Within rev-vdW-DF2, H-precovered Mo(110) (10.7 H per nm²) with adsorbed MoO₂Cl₂ (surface cell area 1.12 nm²) (remark: this method missed its lab check on clean surfaces; the layer rearranges into a higher form than its reference, and a lower one may exist; it may split as it lands) is found to have an adsorption energy E_ads (negative = bound) of -3.94 eV and an E_ads − E_ads(clean surface), positive if weaker of 1.05 eV.
Within r²SCAN + a Boltzmann size-effect model, antifluorite diiridium phosphide (orientation-averaged, single crystal, diffuse surface scattering (p = 0)) (remark: not checked against measurements; its bulk resistivity comes from a calculation that missed its lab check; the lattice has imaginary phonons at 295 K in one or more functionals) is found to have a film resistivity ρ at t = 5 nm, T = 295 K of 11.9 μΩ cm, a film resistivity ρ at t = 10 nm, T = 295 K of 8.12 μΩ cm, a film resistivity ρ at t = 20 nm, T = 295 K of 6.00 μΩ cm and a film resistivity ρ at t = 50 nm, T = 295 K of 4.62 μΩ cm.
Ru(CH₃C(O)CC(CH₃)O)(ads) on RuAl(100) with outermost Al layer was studied in r²SCAN+rVV10//rev-vdW-DF2 (remark: the same calculation in rev-vdW-DF2 missed its lab check), where its formation energy referenced to solid Ru and gas-phase CH₄, H₂O and H₂ equals 5.92 eV.
Within PBEsol + a wind-force scattering model, the jump of one host Al atom into a neighboring Al vacancy in Ru2Al3 [I4/mmm] (2.77 Å jump with fractional vector 0, 0, -0.19, from the 2a Al site to the 4e Al site) (remark: the same calculation in r2SCAN missed its lab check; its sign is often wrong in transition metals) is found to have an electromigration wind-force coefficient K, Z*_wind × ρ, with j parallel to the jump vector (negative = force in the direction of electron flow) of -81 μΩ cm.
F at the coherent interface of W(001) with TiN(001) (one solute per 0.80 nm² of interface, lattice-matched at 1:1 surface cells with a 0° twist, mismatch strain of 5.9% and 5.9% taken up by TiN) was studied in DFT-PBEsol (remark: the same calculation in r2SCAN missed its lab check; an idealized interface, with no sites tried inside the TiN; a lower, rearranged form isn't counted), where its Rice-Wang embrittlement energy per solute atom, signed negative for embrittlers and positive for cohesion enhancers, solute ending up on the TiN fracture surface equals -4.60 eV.
Within DFT (LDA), rutile TiO2 ((111) film at -2% biaxial strain, space group C2/m, the ideal rutile cell's axes a ≤ b) (remark: not checked against measurements) is found to have a unit-cell edge length a of 4.486 Å, a b of 4.486 Å, a c of 2.928 Å, a V_cell/Z of 29.44 Å3 and a maximum lattice angle deviation from 90° of 1.3 degrees.
Within DFT-HSE06, H at the O position in baddeleyite (zirconium dioxide) (4e site, 3 Zr + 1 O neighbors, mean distance 2.21 Å) (remark: this method missed its lab check) is found to have an upper limit of the stable charge-state range of 1 e and a lowest stable charge state of -1 e.
Within HSE06 on r²SCAN geometries, a hydroxyl's O at interstitial H (charge -1; with two electrons trapped on metals) in amorphous In-Zn mixed oxide with a molar In-to-Zn ratio of 1:5 (remark: such values missed their lab check; a learned potential made the glass; most sites may ionize in a larger cell; some sites include a lasting rearrangement of the glass; most sites are probably less stable than at charge +1) is found to have a site-averaged magnitude of C_Q for ¹⁷O (8 sites) of 5.23 MHz, a minimum absolute nuclear quadrupole coupling constant C_Q of oxygen-17 among 8 sites of 3.13 MHz, a max abs(C_Q) of ¹⁷O over 8 sites of 7.04 MHz, a site-to-site variation in the absolute ¹⁷O quadrupole coupling constant C_Q (1σ, 8 sites) of 1.43 MHz, a ¹⁷O C_Q magnitude (mean of the 3 sites with 1 In and 2 Zn neighbors) of 5.09 MHz and a size of the quadrupole coupling C_Q of ¹⁷O (mean over the 3 sites where it's bonded to 3 Zn) of 4.49 MHz.
The reaction Si-O + HF → Si-F + H-O of one molecule with one Si-O bond in Hf₂Si₂O₅N₂ in the amorphous state (at one 1.6 Å bond picked for a low transition state, with the attacked Si bonded to 3 O and 1 N, and the leaving O to 1 Si and 1 Hf at an angle of 137° to the bond, in the product) was studied in r²SCAN+rVV10 (remark: a learned potential made the glass; other bonds change too; the attacked bond doesn't fully break), where its QTAIM charge of the attacked Si center equals 3.21 e, its leaving O Bader charge equals -1.42 e, its net atomic charge of the molecule's F from Bader analysis equals -0.86 e and its net Bader charge on the transferring H equals 0.66 e.
Within ωB97M-V//r²SCAN+rVV10, the reaction N-H* + Si(nPr)(OMe)3 → N-Si(nPr)(OMe)2* + MeOH (Si(nPr)(OMe)3 = trimethoxy(propyl)silane) on amorphous Si₃N₄, surface groups: 4.3 NH₂/nm² + 4.3 NH/nm² (1.16 nm² supercell) (remark: not checked against measurements; its edge-sharing tetrahedra may be unusually reactive; one patch of a glass that a learned potential made; the slab has a lower form) is found to have a ΔE, separated reactants → adsorbed products of -0.75 eV, a ΔE_rxn (separated reactants → separated products) of -0.20 eV and a product desorption energy of 0.55 eV.
the reaction WO(CH3)F3* + H* → WOF3* + CH4* on W(110) was studied in harmonic transition-state theory on r²SCAN+rVV10//rev-vdW-DF2 (remark: the same calculation in rev-vdW-DF2 missed its lab check on barriers), where its 200 °C forward rate constant per site at unit coverages, log10(k/s⁻¹) equals -1.1, its 300 °C forward rate constant per site at unit coverages, log10(k/s⁻¹) equals 1.5, its 400 °C forward rate constant per site at unit coverages, log10(k/s⁻¹) equals 3.4 and its lg(k_rev/s⁻¹) at 300 °C, site-normalised, unit coverages equals -1.0.
gaseous IrI (name: iridium monoiodide) was studied in B2GP-PLYP-D3(BJ)//ωB97X-D3(BJ) (remark: the singlet is spin-contaminated, so the true gap is probably about twice this), where its S–T gap E_singlet − E_triplet (without ZPVE) equals 0.37 eV.
The F-vacancy pair (F_C–V_Si) in 4H-silicon carbide [#186] (4H polytype, charge 0, spin 1/2, on the hexagonal site of C and the quasi-cubic site of Si, about C1 symmetry, nucleus: C with 3 Si at 1.83 Å, with the most spin) was studied in r²SCAN on HSE06 geometries (remark: in a test radical the isotropic part was over 25% off the all-electron value), where its isotropic ¹³C hyperfine coupling constant equals 147 MHz and its dipolar ¹³C hyperfine coupling constant T (A∥ = a_iso + 2T) equals 53.8 MHz.
YPd₂Sn [#225] (r2SCAN lattice parameters and atomic positions) was studied in LAK + Boltzmann transport with a constant mean free path (remark: not checked against measurements; the lattice has imaginary phonons at 295 K in one or more functionals), where its [ρ(B) − ρ(0)]/ρ(0) (orbital, B ⊥ J, mean of three axes, Bλ = 100 T nm) equals 1.2 %, its [ρ(B) − ρ(0)]/ρ(0) (orbital, B ⊥ J, mean of three axes, Bλ = 1000 T nm) equals 35 %, its longitudinal orbital magnetoresistance Δρ/ρ at Bℓ = 100 T nm, averaged over three axes equals 0.94 % and its longitudinal orbital magnetoresistance Δρ/ρ at Bℓ = 1000 T nm, averaged over three axes equals 24 %.
Within ωB97M-V/SMD//B3LYP-D4, the reaction of H₃PO₄(aq) with the silicon nitride model cage Si₄(NH)₆ that breaks the Si–N bond of SiH-NH at one corner (remaining corners terminated with H) (direct reaction in 1 M etchant without forming an adduct, 3 extra explicit solvent waters) (remark: this method missed its lab check; the change with temperature is unreliable; ωB97M-V's Si-N barriers are far below those from measured etch rates) is found to have a ΔG‡(80 °C, largest rise from reactants or any earlier minimum) of 23.3 kJ mol⁻¹, a lg(k/s⁻¹) per bond from Eyring theory at 80 °C and c(etchant) = 1 mol/L of 9.4, a ΔG‡(160 °C, largest rise from reactants or any earlier minimum) of 40.6 kJ mol⁻¹ and a lg(k/s⁻¹) per bond from Eyring theory at 160 °C and c(etchant) = 1 mol/L of 8.1.
Within HSE06 (relaxed in HSE06), interstitial O in amorphous InGaZnO4 of low density (5.24 g/cm³) (at a site where it rests at charge 0 as a peroxide ion, with O bonded to In at 2.18 Å, In at 2.21 Å, and O bonded to Ga at 1.96 Å, In at 2.22 Å) (remark: a learned potential made the glass; not checked against measurements, and a related check on crystals missed; the RPA puts such levels lower in energy; one site in one model) is found to have a charge-state transition level (0/2-) under the CBM of 1.38 eV.
The reaction MoO2Cl2 → MoO2Cl* + Cl* at a full inhibitor layer of ethanol (bound by EtOH → C2H5O* + ½ H2; 4.7 per nm²), less one molecule per cell, on bare Cu(111) surface (surface cell area 1.48 nm², p = 10 Pa) was studied in transition-state theory on rev-vdW-DF2//r²SCAN+rVV10 (remark: not checked against measurements; the inhibitors move aside, over an unknown barrier; with estimated vibrations), where its Arrhenius activation energy for reaction from the adsorbed state (400 °C) equals 0.22 eV, its log10 of the forward rate constant from the adsorbed state (s⁻¹) at 400 °C equals 11.6, its log10 kr (reverse reaction, kr in s⁻¹) at 400 °C equals 11.2 and its log10(forward TOF / s⁻¹) at 400 °C, without the back reaction equals 4.2.
Within r²SCAN+rVV10, the reaction HexSH → C6H13S* + H* (by S-H scission; HexSH = hexanethiol) on amorphous HfO₂ with 6.7 OH/nm² (1.19 nm² supercell) (remark: one patch of a glass that a learned potential made; other bonds change too) is found to have a d(H–O) of the new bond in the product of 1.03 Å and a d(S–Hf) of the new bond in the product of 2.73 Å.
Within DFT-r2SCAN, an O interstitial near where Al₂O₃ meets the (0001) face of GaN (3.1 Å into the amorphous Al2O3 from interface 1, the Ga face, (0001), of GaN against Al2O3, bonded to 2 Al + 1 O at charge 0, bonded to 3 Al at charge -2) (remark: one site in one model; the same calculation in HSE06 missed its lab check) is found to have an E(0/-2) − EV, with EV of GaN of 0.40 eV.
Within r²SCAN ΔSCF on HSE06 geometries, a Si atom (bonded to 3 O at 1.61 to 1.62 Å and 1 N at 1.69 Å; bonded to the added N; 5.2 Å into the amorphous SiO2 from the interface) at an O vacancy with added NH (charge 0; 6.3 Å into the amorphous SiO2 from the interface) in a stack of a-SiO₂/a-InGaZnO₄ stack (model 2) (remark: atoms' shifts narrowly missed their lab check; one small model of the interface; the frozen core made Si's shifts 12% too large in test molecules) is found to have a ΔEB(Si 2p) relative to the same atom in the defect-free system of -0.42 eV.
the aqueous equilibrium [Zr(OH)2(H2O)6]²⁺ ⇌ [Zr(OH)3(H2O)3]⁺ + 2 H2O + H⁺ was studied in r²SCAN-D4/SMD//B3LYP-D4 with 12 explicit outer waters (remark: the same calculation in ωB97M-V/SMD missed its lab check; the method's mean absolute error on like measurements is 2.6 log units), where its pKa value at 25 °C equals 0.8.
A vacancy on the La sublattice in hexagonal lanthana [#164] (total magnetization (μB): 1 for q = -2, 0 for q = -3) was studied in HISS (remark: one charge is never the lowest (negative U); this method missed its lab check), where its charge-state transition level (2-/3-) referenced to the VBM equals 1.45 eV and its charge-state transition level (2-/3-) under the CBM equals 4.44 eV.
AlMe3 adsorbed on α-quartz SiO2(10-10) with 7.6 vicinal silanols per nm² (coverage 0.76 per nm², intact) was studied in r²SCAN+rVV10, where its d_min(Al_ads-O_surf) equals 1.97 Å and its largest-magnitude change in Al-C bond length on adsorption (signed) equals 0.032 Å.
The (113) surface of CoSi2 (fluorite structure, unreconstructed, terrace ending in a whole Si-Co-Si layer, vicinal to (111), third lowest-energy edge termination in PBEsol at midway chemical potentials, whose least coordinated atom is Co with 4 neighbours, with 1 fewer Si atom per period than the crystal and its terraces would have) was studied in DFT-PBEsol (remark: not checked against measurements), where its surface energy (chemical potentials midway between the pure elements' limits) equals 2.59 J m⁻².